1. CdBeSe2 [I-42d], electrons: HSE06 + SOC Seebeck coefficient at 600 K (doping 1e+18 per cm³) -370 μV/K, Seebeck coefficient at 600 K (doping 1e+19 per cm³) -184 μV/K, Seebeck coefficient at 600 K (doping 1e+20 per cm³) -59 μV/K
2. BaLaAgTe₂S [Cmcm, no. 63]: r2SCAN+rVV10 rms displacement along one axis at 0 K (Ag) 0.048 Å, rms displacement along one axis at 0 K (Ba) 0.041 Å, rms displacement along one axis at 0 K (La) 0.037 Å, rms displacement along one axis at 0 K (Te) 0.040 Å, rms displacement along one axis at 0 K (S) 0.054 Å
3. In₂Se₅ [Cc, no. 9]: r2SCAN meta-GGA Frohlich mass (hole) 2.0 m_e, Frohlich mass (electron) 0.33 m_e
4. LiScS₂ [R-3m, no. 166], free carriers (electrons): r2SCAN + SOC Seebeck coefficient at 600 K (doping 1e+18 per cm³) -647 μV/K, Seebeck coefficient at 600 K (doping 1e+19 per cm³) -449 μV/K, Seebeck coefficient at 600 K (doping 1e+20 per cm³) -256 μV/K, Seebeck coefficient at 600 K (doping 1e+21 per cm³) -96 μV/K
5. Zr₂Se [Pnnm, no. 58], 300 K: r2SCAN meta-GGA median speed (heat carriers along the worst direction) 1.5 km/s, median lifetime (heat carriers along the worst direction) 12 ps
6. Ca₃Ni₂O₇ [Cmc2₁, no. 36]: r2SCAN+U rms displacement at 298 K (O, a) 0.088 Å, rms displacement at 298 K (O, b) 0.088 Å, rms displacement at 298 K (O, c) 0.092 Å
7. α-zirconium monosilicide [Pnma, no. 62]: r2SCAN meta-GGA thermal expansion at 300 K (a) 7.9 ppm/K, thermal expansion at 300 K (b) 8.0 ppm/K, thermal expansion at 300 K (c) 6.5 ppm/K [expt.: ZrSi (phase not stated): linear thermal expansion coefficient = 8.3 10⁻⁶/K]
8. MoSeS [P-3m1], at 300 K: r2SCAN+rVV10 median free path (heat carriers) 130 nm, median speed (heat carriers) 3.2 km/s, median lifetime (heat carriers) 33 ps
9. nickel tantalate [P4₂/mnm, no. 136]: PBEsol+U highest polar longitudinal frequency 860 cm-1
10. GaSiSe [R-3m, no. 166], 600 K: r2SCAN+rVV10 median free path (heat carriers) 81 nm, median speed (heat carriers) 2.5 km/s, median lifetime (heat carriers) 31 ps
11. lithium metaplumbate [C2/c, no. 15], free carriers (electrons): HSE06 + SOC Seebeck coefficient at 900 K (doping 1e+18 per cm³) -522 μV/K, Seebeck coefficient at 900 K (doping 1e+19 per cm³) -326 μV/K, Seebeck coefficient at 900 K (doping 1e+20 per cm³) -147 μV/K
12. La3ZrSb5 [P63/mcm]: r2SCAN+rVV10 vibrational free energy (50 K) 20 meV/atom, vibrational free energy (100 K) 13 meV/atom, vibrational free energy (200 K) -13 meV/atom, vibrational free energy (298 K) -52 meV/atom, vibrational free energy (600 K) -215 meV/atom, vibrational free energy (1000 K) -491 meV/atom
13. SrTa₂V₂O₁₁ [Cm, no. 8]: r2SCAN meta-GGA highest mode slope 5.2 cm-1/GPa, highest mode Gruneisen parameter 0.40, bulk modulus 81 GPa
14. barium iodate [C2/c, no. 15], 300 K: r2SCAN meta-GGA lattice thermal conductivity 1.3 W/(m K), isotopically pure lattice thermal conductivity 1.3 W/(m K), lattice thermal conductivity in 100 nm grains 1.1 W/(m K), lattice thermal diffusivity 0.73 mm²/s, isochoric heat capacity 1.75 MJ/(m³ K), heat capacity weighted anharmonic linewidth percent of frequency 3.7
15. Ba₂MgAs₂ [Cmc2₁, no. 36], free carriers (electrons): HSE06 + SOC Seebeck coefficient at 300 K (doping 1e+18 per cm³) -408 μV/K, Seebeck coefficient at 300 K (doping 1e+19 per cm³) -218 μV/K, Seebeck coefficient at 300 K (doping 1e+20 per cm³) -80 μV/K, Seebeck coefficient at 300 K (doping 1e+21 per cm³) -31 μV/K
16. wolframite InTaO4 [P2/c]: r2SCAN meta-GGA band gap's slope at 300 K (by vibrations at a fixed lattice) -0.67 meV/K, band gap's zero point shift (by vibrations at a fixed lattice) -469 meV, band gap's shift at 300 K (by vibrations at a fixed lattice) -579 meV